Simulation summary

Crystal, Case, Theory, Remark, Result
W_Sc at the Σ5 (210)[001] STGB in L1₂ Al3Sc, A = 1.12 nm² per solute, DFT (PBEsol), not checked against measurements, "solute-induced change in the work of separation per solute atom in the Rice-Wang model, lowest-energy site on either fracture surface (negative = embrittling) -0.28 eV"
Mg at the Mo(110)/β-Si3N4(0001) coincidence interface, "1.05 nm² of interface per solute atom, surface cell ratio 15:2, relative rotation 19.5°, residual Si3N4 strain 3.6% / 1.5%", DFT (r2SCAN), "this method missed its lab check; an idealized interface, with no sites tried inside the Si3N4; the fracture surfaces are metastable; includes a transfer of charge that parted faces wouldn't have", "effect of solute on work of separation, per solute atom, Rice-Wang (positive = cohesion-enhancing, negative = embrittling), Si3N4-side fracture surface carrying the solute -1.45 eV; ΔW_sep/A, solute on the Si3N4 fracture surface -0.22 J/m^2"
Nb solute at the Σ7(21-30)[0001] STGB in hcp Ru, A = 0.61 nm² per solute, RPBE, only its sign in r2SCAN was checked against measurements; the host has moments that may be an artifact, "Rice-Wang change in work of separation per solute atom, solute left in its as-cleaved position (negative if embrittling) 0.50 eV"
Mn at the Cu(111)/β-Si3N4(0001) coincidence interface, "0.50 nm² of interface per solute atom, surface cell ratio 9:1, relative rotation 0°, residual Si3N4 strain -0.3% / -0.3%", DFT (PBEsol), "the same calculation in r2SCAN missed its lab check; an idealized interface, with no sites tried inside the Si3N4; the conductor would break within itself first; the fracture surfaces are metastable", "Δ(2γ_int) per solute atom in the Rice-Wang model, solute on the Cu fracture surface (negative = embrittling) 0.50 eV"
Mo impurity at the Σ5 (210)[001] symmetric tilt grain boundary in face-centered cubic Rh, A = 0.81 nm² per solute, DFT (r2SCAN), only its sign was checked against measurements; the host has moments that may be an artifact, "Rice-Wang change in work of separation per solute atom, solute left in its as-cleaved position (negative if embrittling) 0.34 eV; change in work of separation per unit area (solute left in its as-cleaved position) 0.07 J/m^2"
Mg at the Σ5 (210)[001] symmetric tilt grain boundary in fcc Cu, one solute atom per 0.86 nm², RPBE, only its sign in r2SCAN was checked against measurements, "solute-induced change in the work of separation per solute atom in the Rice-Wang model, lowest-energy site on either fracture surface (negative = embrittling) -0.07 eV"
manganese substituted for nickel at the (101) twin boundary in MnP-structured NiSi, A = 1.01 nm² per solute, RPBE, not checked against measurements; the fracture surfaces are metastable, "solute-induced change in the work of separation per solute atom in the Rice-Wang model, lowest-energy site on either fracture surface (negative = embrittling) -0.43 eV"
Cl segregated at the Σ5 (210)[001] symmetric tilt grain boundary in bcc Mo, A = 0.89 nm² per solute, DFT (PBEsol), only its sign in r2SCAN was checked against measurements, "Rice-Wang change in work of separation per solute atom, solute left in its as-cleaved position (negative if embrittling) -3.55 eV"